Calculations on an In atom (neighbours O at 2.04, 2.16 and 2.16 Å; nearest metal Zn at 2.96 Å; 1.96 Å from the defect) with the most spin in its sphere at an O vacancy (charge +1; the missing O was bonded to 2 In and 1 Zn; nearest metals In at 2.0 Å, In at 2.5 Å, Zn at 2.7 Å, Ga at 3.3 Å and In at 3.6 Å) in low-density amorphous structure of InGaZnO4 at 4.75 grams per cubic centimetre with r2SCAN (remark: a learned potential made the glass; this form is never the stable one in HSE06) yield a s-projected atomic spin population (PAW sphere) of 0.145 electrons, a p-orbital spin population in the atom's PAW sphere of 0.092 electrons and a d spin density integrated over the atom's PAW sphere of -0.002 electrons.